- SnBe2GeAs4 (#82), Sb on the Ge site, growth conditions giving the lowest defect formation energy: r2SCAN with HSE06 band edges defect formation energy E^f for a mid-gap Fermi level 0.83 eV
- SnHPO4 (P21/c), C on O's site, site 4e at 0.49 0.08 0.77, in equilibrium with the phases into which the crystal would decompose: r2SCAN+rVV10 with HSE06 band edges (remark: further charges may be stable) defect formation energy E^f for a mid-gap Fermi level 2.80 eV
- C11H13ClN2O2 (#4), S on the O site, 2a position, fractional coordinates 0.41, 0.21, 0.93, equilibrated with the crystal's decomposition phases: r2SCAN+rVV10 with HSE06 band edges (remark: further charges may be stable) defect formation energy E^f for a mid-gap Fermi level 0.82 eV
- HgCuAgSiS4 (#82), Ag vacancy, growth conditions giving the lowest defect formation energy: r2SCAN with HSE06 band edges defect formation energy E^f for a mid-gap Fermi level 0.39 eV
- Zn2GeSiP4 (#82), Zn vacancy, 2c position, (x, y, z) = (0, 0.5, 0.25), growth chemical potentials minimizing the defect's E_form: r2SCAN with HSE06 band edges (remark: further charges may be stable) defect formation energy E^f for a mid-gap Fermi level 1.69 eV
- hexagonal gallium(III) sulfide, S vacancy, 6a site (0.0, 0.35, 0.87), most favorable growth conditions for the defect: r2SCAN with HSE06 band edges (remark: further charges may be stable) defect formation energy E^f for a mid-gap Fermi level 1.46 eV
- Ag2InGaSe4 (silver indium gallium selenide) (#82), F on the Se site, growth conditions giving the lowest defect formation energy: r2SCAN+rVV10 with HSE06 band edges defect formation energy E^f for a mid-gap Fermi level 1.28 eV
- In2Ca3Si3O12 (#230), Li on the Ca site, growth conditions giving the lowest defect formation energy: r2SCAN with HSE06 band edges (remark: further charges may be stable) defect formation energy E^f for a mid-gap Fermi level 0.73 eV
- Li7TaO6 (lithium tantalum oxide) (#146), Li vacancy, 9b site (0.02, 0.73, 0.56), under growth conditions most favorable to the defect: r2SCAN with HSE06 band edges (remark: further charges may be stable) defect formation energy E^f for a mid-gap Fermi level -0.37 eV
- BiSbTe3 (#160), Te self-interstitial, growth conditions giving the lowest defect formation energy: r2SCAN+rVV10 with HSE06 band edges (remark: further charges may be stable) defect formation energy E^f for a mid-gap Fermi level 1.78 eV
- Sr4SeS3 (C2/m), N on S's site, site 4i at 0.25 0 0.75, in the growth that favours it most: r2SCAN+rVV10 with HSE06 band edges (remark: further charges may be stable) defect formation energy E^f for a mid-gap Fermi level 1.41 eV
- CuZn2GaS4 (I-42m), Fe on Zn's site, in the growth that favours it most: r2SCAN with HSE06 band edges (remark: further charges may be stable) defect formation energy E^f for a mid-gap Fermi level 0.12 eV
- RbMoO3(IO3) (rubidium molybdenyl iodate) (#33), Sr on the Rb site, in equilibrium with the competing phases the host would decompose into: r2SCAN with HSE06 band edges (remark: further charges may be stable) defect formation energy E^f for a mid-gap Fermi level 1.25 eV
- ordered Hg0.5Zn0.5Se (#122), H interstitial defect, growth conditions giving the lowest defect formation energy: r2SCAN+rVV10 with HSE06 band edges defect formation energy E^f for a mid-gap Fermi level 1.16 eV
- PtS2 (platinum disulfide) (#166), Li interstitial defect, growth conditions giving the lowest defect formation energy: r2SCAN+rVV10 with HSE06 band edges defect formation energy E^f for a mid-gap Fermi level 0.51 eV
- K2GeAs2 (#72), Pm on the K site, growth conditions giving the lowest defect formation energy: r2SCAN+rVV10 with HSE06 band edges defect formation energy E^f for a mid-gap Fermi level 2.74 eV